First-principles data

* the gas-phase ion-pair formation e⁻ + Mo(NtBu)Me → Mo(NtBu)⁺ + CH3⁻ + e⁻: B2GP-PLYP-D3(BJ)//ωB97X-D3(BJ) (remark: not checked against measurements; spin-contaminated) thermochemical threshold energy at 0 K 8.88 eV
* electron-impact ion-pair formation from gas-phase C2H3 yielding CH2⁺ and CH⁻, parent molecule: vinyl radical: ωB97M-V//ωB97X-D3(BJ) (remark: not checked against measurements) thermochemical threshold energy at 0 K 16.09 eV
* the gas-phase ion-pair formation e⁻ + HfCpMe3 → HfMe3⁺ + Cp⁻ + e⁻: PBE0-D3(BJ)//ωB97X-D3(BJ) (remark: not checked against measurements) thermochemical threshold energy at 0 K 9.01 eV
* gas-phase dissociative ionization e⁻ + MoCl(NCMe)2 → MoCl(NCMe) + MeCN⁺ + 2 e⁻, NCMe: acetonitrile: B2GP-PLYP-D3(BJ)//ωB97X-D3(BJ) (remark: not checked against measurements; a ground state's spin is unsure) thermochemical threshold energy at 0 K 12.42 eV